Simulation summary

| Compound | Symmetry | Theory | Result |
|---|---|---|---|
| YMn2O5 | Pbam | r2SCAN+U | mass density 5.28 g/cm3; decomposition energy ΔEd (compound minus competing phases) -46 meV per atom |
| Mn14FeGa | Cmmm | DFT-r2SCAN | mass density 6.51 g/cm3; decomposition energy ΔEd (compound minus competing phases) 31 meV per atom; cohesive energy (E_coh) 3.31 eV atom⁻¹; density of states at the Fermi level 0.65 per eV per atom |
| AgK2TaTe4 | Fddd, no. 70 | r2SCAN+rVV10 | mass density 5.09 g/cm3; decomposition energy ΔEd (compound minus competing phases) -4 meV per atom; cohesive energy (E_coh) 3.63 eV atom⁻¹ |
| BaSe3Y2 | P-3m1, no. 164 | DFT-r2SCAN | mass density 5.61 g/cm3; decomposition energy ΔEd (compound minus competing phases) 14 meV per atom; cohesive energy (E_coh) 5.10 eV atom⁻¹; density of states at the Fermi level 0.40 per eV per atom |
| half-Heusler PtSbSc | - | r2SCAN+rVV10 | mass density 9.47 g/cm3; decomposition energy ΔEd (compound minus competing phases) -250 meV per atom; cohesive energy (E_coh) 5.67 eV atom⁻¹ |
| As2Ga2Rb3 | Immm, no. 71 | vdW-DF-cx | mass density 4.09 g/cm3; decomposition energy ΔEd (compound minus competing phases) -5 meV per atom; density of states at the Fermi level 0.35 per eV per atom |
| Aurivillius-phase Bi2CaNb2O9 | - | r2SCAN+rVV10 | mass density 7.11 g/cm3; decomposition energy ΔEd (compound minus competing phases) -31 meV per atom; cohesive energy (E_coh) 5.88 eV atom⁻¹ |
| LiTm2Rh3 | P-3m1 | DFT-r2SCAN | mass density 10.73 g/cm3; decomposition energy ΔEd (compound minus competing phases) 19 meV per atom; density of states at the Fermi level 0.34 per eV per atom |